Computed values

At the PBEsol level, Sc5GeTe4 (I4/m) (+3% shear deformation between [100] and [001]) shows a D(E) averaged from about 0.2 eV below to about 0.2 eV above EF of 0.614 states/eV per atom, a ΔE vs. the undeformed cell of 1.760 meV per atom and a shear component of the stress tensor of 0.778 GPa.